{"compound": "MoFeNiIr", "space_group": "I-4m2", "method": "r²SCAN + SOC", "magnetocrystalline anisotropy constant [MJ/m³]": -0.031, "magnetic anisotropy ΔE [meV per magnetic atom]": -0.010}
{"compound": "Hf2FeRh", "space_group": "P4/mmm", "method": "r²SCAN + SOC", "magnetocrystalline anisotropy constant [MJ/m³]": 0.33, "magnetic anisotropy ΔE [meV per magnetic atom]": 0.14}
{"compound": "Fe3P", "space_group": "I-4", "lab value": "magnetic anisotropy constant = -0.55 MJ/m³ (tetragonal, 293 K)", "method": "r²SCAN + SOC", "magnetocrystalline anisotropy constant [MJ/m³]": 0.16, "magnetic anisotropy ΔE [meV per magnetic atom]": 0.015, "anisotropy field [T]": 0.22, "upper bound on (BH)_max [kJ/m³]": 279}
{"compound": "Heusler Fe2CrGa", "space_group": "Fm-3m", "method": "r²SCAN + SOC", "magnetocrystalline anisotropy constant [MJ/m³]": 0.22, "magnetic anisotropy ΔE [meV per magnetic atom]": 0.022}
{"compound": "Mn-Pt-Al compound MnPtAl", "space_group": "P6_3/mmc", "method": "r²SCAN + SOC", "magnetocrystalline anisotropy constant [MJ/m³]": 1.03, "magnetic anisotropy ΔE [meV per magnetic atom]": 0.29, "anisotropy field [T]": 2.5, "magnetic hardness parameter": 1.10, "upper bound on (BH)_max [kJ/m³]": 214}
{"compound": "lanthanum iron carbide LaFeC", "space_group": "Fmmm", "method": "r²SCAN + SOC", "magnetocrystalline anisotropy constant [MJ/m³]": 0.21, "magnetic anisotropy ΔE [meV per magnetic atom]": 0.067}
{"compound": "magnesium manganese titanium sulfide Mg2MnTi3S8", "space_group": "R-3m", "method": "r²SCAN + SOC", "magnetocrystalline anisotropy constant [MJ/m³]": 0.017, "magnetic anisotropy ΔE [meV per magnetic atom]": 0.0072, "anisotropy field [T]": 0.14, "magnetic hardness parameter": 0.49, "upper bound on (BH)_max [kJ/m³]": 17}
{"compound": "CaFe2O4 (calcium ferrite)", "space_group": "Cmcm", "method": "r²SCAN + SOC", "magnetocrystalline anisotropy constant [MJ/m³]": 0.0044, "magnetic anisotropy ΔE [meV per magnetic atom]": 0.0010}